Computed values

When a (100) slab of triclinic B2BaNa4O30Si10Ti2 (space group P-1, no. 2) is calculated with band alignment in G0W0 (on r2SCAN's bands), the ionisation energy by G0W0 at the most stable face is 8.64 eV and the electron affinity by G0W0 is 2.00 eV.